First-principles data

Crystal, Space group, Functional, Result
ordered Ga0.75Al0.25, I4/mmm, r2SCAN, imaginary dielectric function ε2 (interband only) at 3 eV 4.0; imaginary dielectric function ε2 (interband only) at 5 eV 0.78
MgSc2SnO6, R3, r²SCAN shifted to the HSE06 gap, static refractive index n(0) 1.93; ion-clamped dielectric constant 3.73; real refractive index (589 nm) 1.97; static electronic birefringence 0.047; Δn at 589 nm 0.050; Abbe value 41
Sr-Rh-Cu-Zn compound Sr4RhCuZn2, P-6m2, r²SCAN+rVV10, formation energy per atom -0.23 eV/atom
V-Mn-Ru compound V5MnRu2, I4/mmm, r2SCAN, intensity reflection coefficient at 450 nm 61 %; intensity reflection coefficient at 550 nm 63 %; intensity reflection coefficient at 633 nm 64 %; intensity reflection coefficient at 650 nm 64 %
Ti2NbAlC, P4/mmm, r2SCAN, intensity reflection coefficient at 450 nm 55 %; intensity reflection coefficient at 550 nm 50 %; intensity reflection coefficient at 633 nm 44 %; intensity reflection coefficient at 650 nm 43 %
SrTiSi3O9, P-6c2, r2SCAN, mean atoms-in-molecules (AIM) basin volume for Sr 19.1 Å3; mean atoms-in-molecules (AIM) basin volume for Ti 6.7 Å3; mean atoms-in-molecules (AIM) basin volume for Si 2.8 Å3; mean atoms-in-molecules (AIM) basin volume for O 15.9 Å3
La7MnCl12, R-3, r²SCAN+rVV10, effective electron mass in the c direction 0.63 m0
Rb2LiAsI6, I4, r²SCAN+rVV10, calculated minimum direct band gap with spin-orbit coupling 2.17 eV